Crystal & Method & Remark & Result \\
\hline
Fm-3m CeO$_{2}$ (110) on an I-42d ZnGeAs$_{2}$ (110) substrate & r2SCAN+rVV10 & - & interface separation energy 1.37 J/m2; closest atomic contact across the interface 1.81 Å; interface dipole potential step ΔV -1.73 eV \\
P6$_{3}$/mmc Co (10-11) on a Fm-3m Rh (111) substrate & r2SCAN+rVV10 & - & interface separation energy 5.12 J/m2; closest atomic contact across the interface 2.41 Å; work function of Co minus that of Rh -0.30 eV \\
Sb (0001)/CeO$_{2}$ (111) interface & r2SCAN+rVV10 & this method failed a lab check: a work of adhesion's change between two substrates & work of interfacial separation per unit area 0.33 J/m2; interfacial work of adhesion (bounded above by 2γ of the metal) 0.33 J/m2; θ$_{c}$ 84 deg \\
Pm-3m SrZrO$_{3}$ (110) on a P2$_{1}$/c SrBiO$_{3}$ (010) substrate & r2SCAN+rVV10 & - & interface separation energy 2.36 J/m2; closest atomic contact across the interface 2.06 Å; interface dipole potential step ΔV 0.13 eV \\
R-3m NaErS2(0001) on Fm-3m SrTe(100) & r2SCAN+rVV10 & - & interface separation energy 0.34 J/m2; closest atomic contact across the interface 2.96 Å; interface dipole potential step ΔV -1.33 eV \\
I4/mmm TaNi$_{2}$ (110) on a P2$_{1}$/m ZrSe$_{3}$ (001) substrate & r2SCAN+rVV10 & this method failed a lab check: work of separation & interface separation energy 1.89 J/m2 \\
P-3m1 CaMg$_{2}$As$_{2}$ (0001) on a R-3m NaTmS$_{2}$ (0001) substrate & r2SCAN+rVV10 & - & interface separation energy 0.52 J/m2; closest atomic contact across the interface 2.76 Å; interface dipole potential step ΔV 2.02 eV \\
Na (110)/polar orthorhombic hafnia-structured ZrO$_{2}$ (210) interface & r2SCAN+rVV10 & this method failed a lab check: a work of adhesion's change between two substrates & work of interfacial separation per unit area 0.90 J/m2; interfacial work of adhesion (bounded above by 2γ of the metal) 0.53 J/m2; θ$_{c}$ 0 deg \\
Pnma Pt$_{2}$Ge$_{3}$ (100) on a P4$_{2}$/mnm NiF$_{2}$ (110) substrate & r2SCAN+rVV10 & this method failed a lab check: work of separation & interface separation energy 0.82 J/m2 \\
Amm2 BaTiO3(010) on P42/mnm CoF2(100) & r2SCAN+rVV10 & - & interface separation energy 1.72 J/m2; closest atomic contact across the interface 1.92 Å; interface dipole potential step ΔV -1.30 eV \\
Mg (0001)/Ti$_{2}$N (101) interface & r2SCAN+rVV10 & - & work of interfacial separation per unit area 2.04 J/m2; interfacial work of adhesion (bounded above by 2γ of the metal) 1.33 J/m2; θ$_{c}$ 0 deg; equilibrium interface separation d$_{eq}$ 2.05 Å \\
Cmcm Sr$_{2}$Ta$_{2}$O$_{7}$ (010) on a P6$_{3}$/mmc InGaO$_{3}$ (11-20) substrate & r2SCAN+rVV10 & - & interface separation energy 1.03 J/m2; closest atomic contact across the interface 2.18 Å; interface dipole potential step ΔV -0.28 eV \\